DFT results

* reaction Cu(dmap)2* → Cu(CH3N(CH3)CH2C(CH3)O)(dmap)* + H* on Al/Cu-terminated θ-CuAl2(101), dmap: 1-dimethylamino-2-propoxide: r²SCAN+rVV10//rev-vdW-DF2 (remark: this method puts whole depositions too far uphill; a bond is so stretched that an adsorbate may be little more than its pieces) surface reaction energy ΔE, each adsorbate in its own cell 0.66 eV
* La₂Hf₂O₇ in non-crystalline form, reaction La-O + NH3 → La-NH2 + H-O of one molecule with one La-O bond, at one 2.57 Å bond picked as typical, with the attacked La bonded to 6 O, and the leaving O to 4 La at angles of 97°, 98° and 146° to the bond: rev-vdW-DF2 on r²SCAN+rVV10 geometries (remark: the same calculation in r2SCAN+rVV10 missed its lab check on reaction energies; a learned potential made the glass; other bonds change too; the search is unsure in glasses with a metal; the attacked bond doesn't fully break) E(product) − E(empty glass) − E(free molecule) 1.05 eV
* bond scission in adsorbed C₂H₅ yielding C₂H₄* + H* on the Si/Ti-terminated (131) plane of the C54 polymorph of TiSi₂ (Miller indices for a < b < c): optB88-vdW//rev-vdW-DF2 (remark: not checked against measurements) surface reaction energy ΔE, each adsorbate in its own cell 0.18 eV
* the reaction Mo(CO)2* → Mo(CO)* + CO* on Mo(110) precovered with 11.6 C per nm², 1.12 nm² cell: optB88-vdW//rev-vdW-DF2 (remark: this method puts whole depositions too far uphill; the surface itself rearranges; the layer rearranges into a lower form than its reference; the layer has a lower arrangement that the search missed; the search may have missed a lower arrangement of the layer; may include a further rebuilding of the surface) surface reaction energy ΔE, each adsorbate in its own cell 0.51 eV
* hydrogenated amorphous silicon-carbon alloy (a-SiC:H) with 42 at.% H (model composition Si₄₀C₄₄H₆₀), reaction Si-Si + H2S → Si-SH + H-Si of one molecule with one Si-Si bond, at one 2.4 Å bond picked for a low transition state, with the attacked Si bonded to 3 C and 1 Si, and the leaving Si to 3 C and 1 Si at angles of 96°, 101° and 118° to the bond: PBE0-D3(BJ) on r²SCAN+rVV10 geometries (remark: the same calculation in r2SCAN+rVV10 missed its lab check on reaction energies; the glass is a bond-switching model; other bonds change too) E(product) − E(empty glass) − E(free molecule) 0.21 eV
* surface reaction H₂* + I* → HI* + H* at the Si-terminated HfSi(210) facet (axis convention b < c < a): optB88-vdW//rev-vdW-DF2 (remark: not checked against measurements) surface reaction energy ΔE, each adsorbate in its own cell 1.30 eV
* hydroxylated wurtzite ZnO(0001), with 5.6 bridging OH per nm², reaction O-ZnCl* + H2O → O-Zn(OH)* + HCl (co-reactant's ligand exchange; following O-H* + ZnCl2 → O-ZnCl* + HCl; the grafted Zn is bonded to one O and one OH of the surface), 1.08 nm² cell: rev-vdW-DF2//r²SCAN+rVV10 (remark: not checked against measurements; other bonds change too; the polar slab has an unscreened field; the reference surface relaxed to a lower form; the surface rearranged as it relaxed) overall reaction energy ΔE (isolated reactants → isolated products) 0.93 eV
* otherwise clean Si(001)-2×1, reaction SnH2* → Sn* + H2(g) (elimination from an adsorbed fragment; the group's H leaves with one of its own H atoms) bridging the two atoms of one dimer (Si and Si), 2.36 nm² cell: HSE06-D3(BJ)//r²SCAN+rVV10 (remark: not checked against measurements) E_rxn to fully separated products 0.22 eV
* the reaction Pt(CH2)(CH3)(CO)2* → Pt(CH3)(CO)2* + CH2* on Pt(111): r²SCAN+rVV10//rev-vdW-DF2 (remark: this method puts whole depositions too far uphill; a bond is so stretched that an adsorbate may be little more than its pieces; a ligand is bound by another atom than usual) surface reaction energy ΔE, each adsorbate in its own cell 0.12 eV
* *NH₃ → *NH₂ + *H on NH*-precovered Rh(211), 9.4 NH* nm⁻², 1.07 nm² cell: r²SCAN+rVV10//rev-vdW-DF2 (remark: not checked against measurements; the slab's lower magnetic state isn't used) surface reaction energy ΔE, each adsorbate in its own cell -0.20 eV
* Co(CH₂CHCH₂)(CO)₃* decomposition to Co(CH₂CHCH)(CO)₃* + H* over Co/Si-terminated CoSi(100) with 14.1 atoms/nm² of predeposited silicon, 1.56 nm² cell: optB88-vdW//rev-vdW-DF2 (remark: this method puts whole depositions too far uphill; the surface itself rearranges; an adsorbed state may be short-lived) surface reaction energy ΔE, each adsorbate in its own cell -0.77 eV
* sphalerite-type ZnS(110), clean surface, etch step (*Br)(*SH)2ZnBr → the surface without it + ZnBr2(g) (ZnBr2 leaving; once the site has reacted with 2 HBr), 1.22 nm² cell: RPBE//r²SCAN+rVV10 (remark: not checked against measurements) ΔE to the separated products 0.15 eV